First-principles data

At the PBE0-D3(BJ)//ωB97X-D3(BJ) level, the gas-phase dissociative ionization e⁻ + Ti(vinyl)Cl3 → Ti(vinyl)Cl2⁺ + Cl + 2 e⁻ (remark: not checked against measurements) shows a 0 K thermochemical threshold energy of 11.83 eV.
At the ωB97M-V//ωB97X-D3(BJ) level, the gas-phase dissociative ionization e⁻ + PtMe2 → PtMe⁺ + CH3 + 2 e⁻ (remark: not checked against measurements; spin-contaminated; lacks the spin-orbit correction) shows a 0 K thermochemical threshold energy of 11.54 eV.
According to CCSD(T)//ωB97X-D3(BJ), the gas-phase dissociative ionization e⁻ + CH2(SiMe3)2 → (CH3)3SiCH2Si(CH2)(CH3)2 + H⁺ + 2 e⁻ (parent molecule: bis(trimethylsilyl)methane) (remark: not checked against measurements) has a 0 K thermochemical threshold energy of 17.90 eV.
At the r2SCAN-D4//ωB97X-D3(BJ) level, the gas-phase dissociative ionization e⁻ + ReO3(OH) → ReO3 + OH⁺ + 2 e⁻ (remark: not checked against measurements) shows a 0 K thermochemical threshold energy of 17.71 eV.
At the B2GP-PLYP-D3(BJ)//ωB97X-D3(BJ) level, the gas-phase dissociative electron attachment e⁻ + PO(OH)2 → PO(OH)⁻ + OH (remark: not checked against measurements) shows a 0 K thermochemical threshold energy of 2.05 eV.
According to B2GP-PLYP-D3(BJ)//ωB97X-D3(BJ), the gas-phase EI fragmentation pathway TaH4 + e⁻ → TaH3 + H⁺ + 2e⁻ (remark: not checked against measurements) has a 0 K thermochemical threshold energy of 16.55 eV.
At the ωB97M-V//ωB97X-D3(BJ) level, the gas-phase dissociative electron attachment e⁻ + NiF3 → NiF2 + F⁻ (remark: not checked against measurements) shows a 0 K thermochemical threshold energy of -1.54 eV.
According to CCSD(T)//ωB97X-D3(BJ), the electron-attachment-induced cleavage of vapor-phase NClBr2 into neutral NBr2 and the atomic chlorine anion (remark: not checked against measurements) has a 0 K thermochemical threshold energy of -1.94 eV.
At the PBE0-D3(BJ)//ωB97X-D3(BJ) level, the gas-phase dissociative ionization e⁻ + Si(SiMe3)Cl2 → Si(SiMe3)Cl + Cl⁺ + 2 e⁻ (remark: not checked against measurements) shows a 0 K thermochemical threshold energy of 16.89 eV.
According to B2GP-PLYP-D3(BJ)//ωB97X-D3(BJ), the dissociative attachment process e + PFCl → F + PCl⁻ in the gas phase (remark: not checked against measurements) has a 0 K thermochemical threshold energy of 3.70 eV.
According to PBE0-D3(BJ)//ωB97X-D3(BJ), the gas-phase dissociative ionization e⁻ + nPrOH → CH3CH2CH2O⁺ (rearranged) + H + 2 e⁻ (parent molecule: 1-propanol) has a 0 K thermochemical threshold energy of 10.37 eV.
At the PBE0-D3(BJ)//ωB97X-D3(BJ) level, the gas-phase dissociative electron attachment e⁻ + Mo(vinyl)F5 → MoF5 + C2H3⁻ (remark: not checked against measurements) shows a 0 K thermochemical threshold energy of 0.83 eV.